Calculated properties

KEuVSe4 (P2_1/m) / HSE06 / theoretical Eg: 1.1 eV
Ba2RhPd3Ge4 (P-4m2) / r²SCAN / theoretical Eg: 0.0 eV
Li2HgMnBr6 (R3) / HSE06 / theoretical Eg: 2.7 eV
K2Ca2Ge2O7 (P-31m) / HSE06 / theoretical Eg: 5.6 eV
C11H16N6O6 (P-1) / HSE06 / theoretical Eg: 4.6 eV
In2Sn3F8 (C2/c) / HSE06 / theoretical Eg: 3.4 eV
FrUSe3 (Pm-3m) / HSE06 / theoretical Eg: 1.0 eV
Cs3KCd2Cl8 (P-3m1) / HSE06 / theoretical Eg: 5.5 eV
WSe6AtCl6 (P-1) / HSE06 / theoretical Eg: 1.2 eV
MgFeW2N4 (P21/m) / HSE06 / theoretical Eg: 0.4 eV
BaPuO4(OH)·H2O (P-1) / r²SCAN+U / theoretical Eg: 2.4 eV
CoVTe2 (P2_1/c) / HSE06 / theoretical Eg: 0.4 eV
PrCuPb (P6_3/mmc) / r²SCAN (remark: 4f levels left out) / theoretical Eg: 0.0 eV
caesium lanthanum sulfate (P2_1/c) / HSE06 / theoretical Eg: 7.6 eV
RbTbZnTe3 (Cmcm) / HSE06 (remark: 4f levels left out) / theoretical Eg: 2.0 eV
Sr2CaTi3O9 (Fmm2) / HSE06 / theoretical Eg: 3.6 eV
Y5Bi4Sb (I4/m) / r²SCAN+rVV10 / theoretical Eg: 0.0 eV
K4Cu3O6 (C2/m) / HSE06 / theoretical Eg: 0.8 eV
Sm2DyYN4 (P2/m) / HSE06 (remark: 4f levels left out) / theoretical Eg: 0.8 eV
cubic molybdenum(VI) fluoride / HSE06 / theoretical Eg: 6.1 eV
Rb6TcP4 (P6_3mc) / r²SCAN+rVV10 / theoretical Eg: 0.0 eV
Ba2MnPuO6 (Fm-3m) / HSE06 / theoretical Eg: 0.6 eV
NaTlMnBr4 (P2_1/m) / HSE06 / theoretical Eg: 4.5 eV
Ag3InGa2 (Pmmn) / r²SCAN / theoretical Eg: 0.0 eV